Computed values

[GGA-PBEsol] δ-zirconium dihydride (remark: doubtful: the cell is unstable against strain in DFT): C11 = 94.75 GPa, C12 = 167.0 GPa, C44 = -33.34 GPa
[revPBE] trigonal PdPtTe2 (P-3m1), pressurized to 1 GPa: atomic volume = 22.8 Å^3/atom
[r²SCAN] rhombohedral Hf4TiC2N3 (R3m), under uniaxial strain of -0.75% in the [0001] direction: calculated energy gap = 0.00 eV
[GGA-PBE] orthorhombic CoCuAl2 (Cmme): unit-cell edge length a = 5.020 Å, lattice parameter b = 7.906 Å, unit-cell parameter c = 5.042 Å, ρ = 5.857 g/cm3, mean NN distance = 2.504 Å, d_min(Co–first shell) = 2.501 Å
[LDA] gallium selenide, 2D form: orientationally averaged effective hole mass (harmonic average) = 2.979 m_e
[r²SCAN] hexagonal Cs6CuAgO2 (P-6m2), (0001) in-plane biaxial strain of -0.5%: average electron effective mass = 0.65 m_e
[PET-OMat-S (machine-learned potential)] Fe2PtNi (Cmmm): lowest zone-center optical phonon frequency (negative if imaginary) = 113.9 1/cm
[r²SCAN] monoclinic Co2FeNbO6 (P21/c): maximum local spin moment = 4.110 μ_B
[PET-OMat-S (machine-learned potential)] Sb4N5 (I4/m): lowest zone-center optical phonon frequency (negative if imaginary) = -157.3 1/cm
[GGA-PBE] Tl2LiInCl6 (P-3m1), -2% uniaxial strain along [0001]: strain energy per atom = 1.174 meV/atom, uniaxial stress (+ tensile, − compressive) = -0.547 GPa
[GGA-PBEsol] cuprite (cuprous oxide), (001) in-plane biaxial strain of +4.5%: lowest zone-center optical phonon frequency (negative if imaginary) = 56.96 1/cm
[MEAM (force field)] MgAl3 (Cmmm), +3% biaxial strain in the (001) plane: lowest zone-center optical phonon frequency (negative if imaginary) = 118.0 1/cm